{"compound": "CuSc2(P2O7)2", "space_group": "No. 14", "method": "r2SCAN+U", "Cu magnetic moment [μB]": 0.73}
{"compound": "LaCo3Zn2", "space_group": "P6/mmm", "method": "DFT (r2SCAN)", "energy width ΔE of the hyperbolic window [eV]": 0.00, "interband ε_2 averaged over 800–2500 nm": 33}
{"compound": "calcium zirconium selenide (CaZrSe3)", "space_group": "No. 194", "method": "r2SCAN+rVV10", "Fermi-level DOS projected onto Ca 3d orbitals (per eV per Ca atom)": 0.008, "Fermi-level DOS projected onto Zr 4d orbitals (per eV per Zr atom)": 0.095, "Fermi-level DOS projected onto Se 4p orbitals (per eV per Se atom)": 0.11}
{"compound": "Pu-Ni-Ir compound PuNiIr", "space_group": "No. 74", "method": "DFT (r2SCAN)", "reflectance at a wavelength of 450 nm [%]": 53, "reflectance at a wavelength of 550 nm [%]": 58, "reflectance at a wavelength of 633 nm [%]": 65, "reflectance at a wavelength of 650 nm [%]": 65}
{"compound": "manganese iridium antimonide (MnIrSb6)", "space_group": "No. 12", "method": "r2SCAN+rVV10", "mean Bader atomic volume of manganese [Å^3]": 13.6, "mean Bader atomic volume of iridium [Å^3]": 22.8, "mean Bader atomic volume of antimony [Å^3]": 27.9}
{"compound": "Mg2Pd3Zn2", "space_group": "Cmmm", "method": "DFT (r2SCAN)", "Fermi-level DOS projected onto Pd 4d orbitals (per eV per Pd atom)": 0.13, "Fermi-level DOS projected onto Zn 3d orbitals (per eV per Zn atom)": 0.006}
{"compound": "cesium sodium manganese sulfide (CsNaMnS3)", "space_group": "No. 63", "method": "r2SCAN+rVV10", "magnetic polarization J [T]": 0.23, "electron spin polarisation at ε_F [%]": 100}
{"compound": "cesium cadmium gold selenide (CsCdAuSe2)", "space_group": "No. 67", "method": "r2SCAN+rVV10", "mean Bader atomic volume of cesium [Å^3]": 37.5, "mean Bader atomic volume of cadmium [Å^3]": 19.7, "mean Bader atomic volume of gold [Å^3]": 28.0, "mean Bader atomic volume of selenium [Å^3]": 32.6}
{"compound": "Sc-Ni-Cd compound ScNi4Cd", "space_group": "No. 216", "method": "DFT (r2SCAN)", "Re ε_r at 633 nm wavelength": -11, "ε_2 at 633 nm": 16}
{"compound": "Sc-Zr-Ti compound ScZr4Ti", "space_group": "No. 15", "method": "DFT (r2SCAN)", "ρλ along the worst axis [×10⁻¹⁶ Ω m²]": 40.1}
{"compound": "Ca-Mg compound Ca5Mg4", "space_group": "No. 12", "method": "DFT (r2SCAN)", "enthalpy of formation [eV atom⁻¹]": -0.04}
{"compound": "Sc4ZnC2Bi", "space_group": "No. 187", "method": "DFT (r2SCAN)", "absolute local spin moment on Zn including SOC [μB]": 0.17}
{"compound": "(NH4)2TiF5", "space_group": "Pnma", "method": "r2SCAN+U+rVV10", "computed bandgap energy [eV]": 2.08}
{"compound": "Ni-Rh-In-Sn compound Ni5RhIn3Sn3", "space_group": "No. 25", "method": "DFT (r2SCAN)", "Fermi-level density of states g(E_F) in the presence of SOC [per eV per atom]": 0.52}
{"compound": "strontium rhodium tin arsenide (SrRh2SnAs)", "space_group": "No. 129", "method": "DFT (r2SCAN)", "interband ε_2 at 3 eV": 8.0, "interband ε_2 at 5 eV": 6.7}
{"compound": "Fe5(TeO3)6Cl2", "space_group": "No. 1", "method": "r2SCAN+U+rVV10", "Pugh's ductility index (B/G)": 1.64, "longitudinal sound velocity v_L [km/s]": 4.70, "speed of sound (transverse waves) [km/s]": 2.73, "average acoustic velocity [km/s]": 3.03, "Debye temperature (Θ_D) [K]": 374, "minimum phonon thermal conductivity [W/m-K]": 0.97}
{"compound": "Ag-Al compound AgAl3", "space_group": "No. 2", "method": "DFT (r2SCAN)", "Ag 4d electron count per atom (filled states)": 9.7, "Ag 4d-band center vs. E_F (occupied states) [eV]": -6.02, "Al 3p electron count per atom (filled states)": 2.2, "Al 3p-band center vs. E_F (occupied states) [eV]": -4.47}
{"compound": "Mg-Mn-Rh compound MgMnRh2", "space_group": "No. 225", "method": "DFT (r2SCAN)", "remark": "metallic, and in good metals electrons carry most of the heat", "Pugh's ductility index (B/G)": 1.93, "longitudinal sound velocity v_L [km/s]": 5.56, "speed of sound (transverse waves) [km/s]": 3.08, "average acoustic velocity [km/s]": 3.43, "Debye temperature (Θ_D) [K]": 422, "minimum phonon thermal conductivity [W/m-K]": 1.1}
{"compound": "Li-Ir-Be compound LiIr5Be6", "space_group": "No. 71", "method": "DFT (r2SCAN)", "unscreened plasma frequency [eV]": 5.54, "square root of the mean-square Fermi velocity [×10⁵ m/s]": 6.71, "ρ_0 × λ [×10⁻¹⁶ Ω m²]": 11.6, "min. plasma freq. [eV]": 4.72, "maximum plasma frequency [eV]": 6.52, "resistivity–mean free path product along the best axis [×10⁻¹⁶ Ω m²]": 8.86}
{"compound": "BiSbOSe2", "space_group": "No. 129", "method": "r2SCAN+rVV10", "bulk modulus B [GPa]": 56.9}
{"compound": "RbIn3Br4", "space_group": "Cmmm", "method": "r2SCAN+rVV10", "Rb 4p electron count per atom (filled states)": 6.0, "occupied Rb 4p band center relative to the valence band maximum [eV]": -10.89, "In 5s electron count per atom (filled states)": 1.9, "occupied In 5s band center relative to the valence band maximum [eV]": -3.08, "In 5p electron count per atom (filled states)": 0.8, "Br 4p electron count per atom (filled states)": 5.4}
{"compound": "Y2NiP", "space_group": "P21/m", "method": "DFT (r2SCAN)", "Y 4d electron count per atom (filled states)": 2.1, "Y 4d-band center vs. E_F (occupied states) [eV]": -2.22, "Ni 3d electron count per atom (filled states)": 8.9, "Ni 3d-band center vs. E_F (occupied states) [eV]": -1.95, "P 3p electron count per atom (filled states)": 4.0, "P 3p-band center vs. E_F (occupied states) [eV]": -3.68}
{"compound": "C12H16NiS8", "space_group": "No. 1", "method": "r2SCAN+rVV10", "electric field gradient V_zz at Ni [×10²¹ V/m²]": -10.3, "η_Q(Ni)": 0.70, "magnitude of the Ni quadrupole coupling constant [MHz]": 40.2, "highest-frequency Ni NQR line [MHz]": 21.7}
{"compound": "calcium ruthenium rhodium silicide (Ca2Ru3RhSi4)", "space_group": "No. 115", "system": "99Ru Mössbauer spectrum", "method": "DFT (r2SCAN)", "⟨δ⟩ relative to Ru metal [mm/s]": -0.31}
{"compound": "MgMnCo2C", "space_group": "P4/mmm", "method": "DFT (r2SCAN)", "ρλ along the worst axis [×10⁻¹⁶ Ω m²]": 21.7}
{"compound": "Mn-Rh-Ir compound MnRh5Ir2", "space_group": "No. 139", "method": "hybrid DFT (HSE06)", "computed bandgap energy [eV]": 0.00}
{"compound": "calcium iron ruthenium germanide (CaFeRuGe2)", "space_group": "No. 119", "method": "DFT (r2SCAN)", "electric field gradient V_zz at Ru [×10²¹ V/m²]": 0.03, "electric field gradient V_zz at Ge [×10²¹ V/m²]": 5.36, "η_Q(Ge)": 0.46, "magnitude of the Ge quadrupole coupling constant [MHz]": 25.4, "highest-frequency Ge NQR line [MHz]": 4.16}
{"compound": "NaIrCl4", "space_group": "C2/m", "method": "r2SCAN+rVV10", "E above hull [meV atom⁻¹]": 48, "cohesive energy per atom [eV atom⁻¹]": 3.51, "theoretical density [g/cc]": 4.47, "E_form (SOC) [eV atom⁻¹]": -1.189}
{"compound": "Sc-V-Ni compound Sc2VNi9", "space_group": "No. 123", "method": "DFT (r2SCAN)", "mean Bader atomic volume of scandium [Å^3]": 9.2, "mean Bader atomic volume of vanadium [Å^3]": 9.1, "mean Bader atomic volume of nickel [Å^3]": 12.7}
{"compound": "rubidium radium iodide (Rb6RaI8)", "space_group": "No. 225", "method": "r2SCAN+rVV10", "Bader partial charge averaged over Rb sites [e]": 0.83, "Bader partial charge averaged over Ra sites [e]": 1.53, "Bader partial charge averaged over I sites [e]": -0.81}
{"compound": "lithium copper manganese selenide (LiCu3MnSe4)", "space_group": "No. 215", "method": "DFT (r2SCAN)", "Cu 3d electron count per atom (filled states)": 9.7, "Cu 3d-band center vs. E_F (occupied states) [eV]": -2.27, "Mn 3d electron count per atom (filled states)": 5.5, "Mn 3d-band center vs. E_F (occupied states) [eV]": -2.86, "Se 4p electron count per atom (filled states)": 4.9, "Se 4p-band center vs. E_F (occupied states) [eV]": -3.29}
{"compound": "Th2Te3O11", "space_group": "No. 14", "method": "DFT (r2SCAN)", "Te 5p electron count per atom (filled states)": 1.7, "occupied Te 5p band center relative to the valence band maximum [eV]": -4.52, "O 2p electron count per atom (filled states)": 4.9, "occupied O 2p band center relative to the valence band maximum [eV]": -2.46}